According to r2SCAN+rVV10, rock salt-type Al0.67Sc0.33N:Lu (2.08% of cations) (stress-free, one quasi-random Al31Sc16LuN48 cell) has an effective coordination number of Al of 5.8, a mean bond length of aluminum atoms of 2.072 Å, an effective coordination number of Sc of 5.9, a mean bond length of scandium atoms of 2.166 Å, an effective coordination number of Lu of 5.9 and a mean bond length of lutetium atoms of 2.202 Å.
According to r2SCAN+rVV10, HfO2 with the monoclinic P21/c structure, Al acceptors on 6.25% of the cation sublattice, O-site vacancies (1.56%) providing charge compensation (clamped to the polar phase's (111) plane at -1% biaxial strain, in its own lowest orientation, one quasi-random Hf30Al2O63 cell) (remark: the monoclinic phase is strongly distorted) has an effective coordination number of Al of 4.6, a mean bond length of aluminum atoms of 1.865 Å, an effective coordination number of Hf of 6.2, a mean bond length of hafnium atoms of 2.109 Å, an effective coordination number of O of 3.1 and a mean bond length of oxygen atoms of 2.092 Å.
At the r2SCAN+rVV10 level, zinc blende AlN with Lu on 4.17% of the cation sites (stress-free, one quasi-random Al46Lu2N48 cell) shows an effective coordination number of Al of 4.0, a mean bond length of aluminum atoms of 1.895 Å, an effective coordination number of Lu of 4.0, a mean bond length of lutetium atoms of 2.122 Å, an effective coordination number of N of 3.9 and a mean bond length of nitrogen atoms of 1.899 Å.
At the r2SCAN+rVV10 level, TiO2:Al,Ta (rutile, 1 Al_Ti + 1 Ta_Ti in 8 f.u.) (lowest arrangement found, (110) film clamped to the lattice of SnO2, space group Cm) (remark: not checked against measurements; functionals give different space groups; for one orientation of the dopants) shows an effective coordination number of Al of 5.8, a maximum Al displacement from the ideal position of 0.10 Å, an avg. bond distance for Ta of 1.966 Å, a d_min of Ta bonds of 1.913 Å, an effective coordination number of Ta of 5.1 and a maximum Ta displacement from the ideal position of 0.23 Å.
According to r2SCAN+rVV10, Hf0.5Zr0.5O2 with the monoclinic P21/c structure, Al acceptors on 6.25% of the cation sublattice, O-site vacancies (1.56%) providing charge compensation (clamped to the polar phase's (111) plane at +3% biaxial strain, in its own lowest orientation, one quasi-random Hf15Zr15Al2O63 cell) has an effective coordination number of Al of 4.8, a mean bond length of aluminum atoms of 1.905 Å, an effective coordination number of Hf of 6.6, a mean bond length of hafnium atoms of 2.123 Å, an effective coordination number of Zr of 6.6 and a mean bond length of zirconium atoms of 2.134 Å.
At the r2SCAN+rVV10 level, h-BN-like AlN with 33.3% Gd substitution on the cation sublattice, layers constrained to be planar (clamped to the wurtzite phase's (0001) plane at +1% biaxial strain, one quasi-random Al32Gd16N48 cell) shows an effective coordination number of Al of 3.5, a mean bond length of aluminum atoms of 1.872 Å, an effective coordination number of Gd of 4.2, a mean bond length of gadolinium atoms of 2.237 Å, an effective coordination number of N of 2.9 and a mean bond length of nitrogen atoms of 1.906 Å.
At the r2SCAN+rVV10 level, h-BN-like Al0.75Sc0.25N with 2.08% Y substitution on the cation sublattice, layers constrained to be planar (stress-free, one quasi-random Al35Sc12YN48 cell) shows an effective coordination number of Al of 4.6, a mean bond length of aluminum atoms of 1.972 Å, an effective coordination number of Sc of 4.8, a mean bond length of scandium atoms of 2.105 Å, an effective coordination number of Y of 4.9 and a mean bond length of yttrium atoms of 2.195 Å.
According to r2SCAN+rVV10, wurtzite Al0.75Sc0.25N co-doped with Be on 2.08% of cation sites and O on 2.08% of anion sites (stress-free, one quasi-random Al35Sc12BeN47O cell) has an effective coordination number of Al of 4.0, a mean bond length of aluminum atoms of 1.899 Å, an effective coordination number of Sc of 4.0, a mean bond length of scandium atoms of 2.071 Å, an effective coordination number of Be of 3.0 and a mean bond length of beryllium atoms of 1.703 Å.
At the r2SCAN+rVV10 level, Mg/Ti co-doped rocksalt AlN with 4.17% Mg and 4.17% Ti on the cation sites (stress-free, one quasi-random Al44Mg2Ti2N48 cell) shows an effective coordination number of Al of 6.0, a mean bond length of aluminum atoms of 2.022 Å, an effective coordination number of Ti of 5.9, a mean bond length of titanium atoms of 2.044 Å, an effective coordination number of Mg of 6.0 and a mean bond length of magnesium atoms of 2.108 Å.
At the r2SCAN+rVV10 level, rock salt Al0.75Sc0.25N with Ge on 6.25% of the cation sites and compensating vacancies on 2.08% of the cation sites (stress-free, one quasi-random Al32Sc12Ge3N48 cell) shows an effective coordination number of Al of 5.8, a mean bond length of aluminum atoms of 2.055 Å, an effective coordination number of Sc of 5.9, a mean bond length of scandium atoms of 2.155 Å, an effective coordination number of Ge of 5.6 and a mean bond length of germanium atoms of 2.016 Å.
At the r2SCAN+rVV10 level, a Pbcn-phase HfO2 supercell with 6.25 Al and 3.12 Si substituents per 100 cation sites and 1.56 charge-compensating vacancies per 100 O sites (stress-free, one quasi-random Hf29Al2SiO63 cell) shows an effective coordination number of Al of 5.4, a mean bond length of aluminum atoms of 1.898 Å, an effective coordination number of Hf of 5.7, a mean bond length of hafnium atoms of 2.077 Å, an effective coordination number of Si of 5.8 and a mean bond length of silicon atoms of 1.819 Å.
According to r2SCAN+rVV10, wurtzite-type Al0.75Sc0.25N with lanthanum substituted on 4.17% of the cation sites (stress-free, one quasi-random Al34Sc12La2N48 cell) has an effective coordination number of Al of 4.0, a mean bond length of aluminum atoms of 1.907 Å, an effective coordination number of Sc of 4.0, a mean bond length of scandium atoms of 2.085 Å, an effective coordination number of La of 4.0 and a mean bond length of lanthanum atoms of 2.317 Å.